- V(001)/w-Al0.67Sc0.33N(0001)/V(001) capacitor in short circuit, 8 cation planes thick, ordered alloy with zigzag chains of the rarer cation, bcc V strained to fit the film, single domain, at the interface that the polarization points away from: r²SCAN+rVV10 (remark: not checked against measurements; the electrode is strained by up to 5.4%; an interface reacted) areal number density of film N to electrode V contacts 26.5 per nm², length of the shortest contact between nitrogen in the film and vanadium in the electrode 1.91 Å, mean separation of film N and electrode V atoms in contact across the interface 2.05 Å, areal number density of film Al to electrode V contacts 20.5 per nm², length of the shortest contact between aluminum in the film and vanadium in the electrode 2.62 Å, mean separation of film Al and electrode V atoms in contact across the interface 2.94 Å
- a shorted capacitor of wurtzite AlN (0001) between VN(110) electrodes, 8 cation planes thick, rock-salt VN strained to fit the film, abrupt single-domain model, at the interface that the polarization points away from: r²SCAN+rVV10 (remark: not checked against measurements; the electrode is strained by up to 7.3%; an electrode reconstructed) areal number density of film N to electrode V contacts 14.4 per nm², length of the shortest contact between nitrogen in the film and vanadium in the electrode 2.01 Å, mean separation of film N and electrode V atoms in contact across the interface 2.16 Å, areal number density of film Al to electrode V contacts 19.2 per nm², length of the shortest contact between aluminum in the film and vanadium in the electrode 2.61 Å, mean separation of film Al and electrode V atoms in contact across the interface 2.96 Å